crystal; space group; system; functional; result
VRe; R-3m; -; SOGGA; "electronic density of states near the Fermi level (within about 0.2 eV) 0.868 states/eV per atom; average Fermi velocity 5.131 10⁵ m/s; energy difference ΔE with respect to the Imma phase 382.7 meV per atom"
Ru3PtAl4 intermetallic; R-3m, #166; -0.75% biaxial strain in the (0001) plane; r²SCAN; "electronic density of states near the Fermi level (within about 0.2 eV) 0.296 states/eV per atom; strain energy per atom 2.174 meV per atom; mean in-plane normal stress in the tension-positive convention -3.391 GPa"
Co3Sn2AgIn2 intermetallic; R3m, #160; on the lattice of Co3Ni2AgIn2; GGA-PBEsol; "electronic density of states near the Fermi level (within about 0.2 eV) 0.602 states/eV per atom; spin polarization P close to the Fermi level -5.46 %; maximum local spin moment 0.341 Bohr magnetons"
NiSnBi intermetallic; R-3m, #166; -; r2SCAN+D3(BJ); electronic density of states near the Fermi level (within about 0.2 eV) 0.330 states/eV per atom
Pt5PdGe3; Amm2; -; GGA-PBEsol; electronic density of states near the Fermi level (within about 0.2 eV) 0.242 states/eV per atom
Y2FePt3Si4; P-4m2; -; v2-sregTM; electronic density of states near the Fermi level (within about 0.2 eV) 0.388 states/eV per atom
BiGaAs2; R3m; -; r2SCAN+rVV10; "electronic density of states near the Fermi level (within about 0.2 eV) 0.165 states/eV per atom; average Fermi velocity 4.447 10⁵ m/s"
TiIrCuIn intermetallic; F-43m, #216; -0.8% biaxial strain in the (111) plane; vdW-DF3-opt1; "electronic density of states near the Fermi level (within about 0.2 eV) 0.842 states/eV per atom; average Fermi velocity 2.889 10⁵ m/s"
Ti4CoAl3; Cm; -0.5% biaxial strain in the (001) plane; r²SCAN; "electronic density of states near the Fermi level (within about 0.2 eV) 0.886 states/eV per atom; strain energy per atom 0.430 meV per atom; mean in-plane normal stress in the tension-positive convention -0.820 GPa"
Zn7Al intermetallic; Fm-3m, #225; -; LDA; electronic density of states near the Fermi level (within about 0.2 eV) 0.279 states/eV per atom
SrMg2Au2In2 intermetallic; R-3m, #166; -; rSCAN; electronic density of states near the Fermi level (within about 0.2 eV) 0.370 states/eV per atom
ZrW2S5Te; P3m1, #156; -; HSE06+D3(BJ); electronic density of states near the Fermi level (within about 0.2 eV) 0.168 states/eV per atom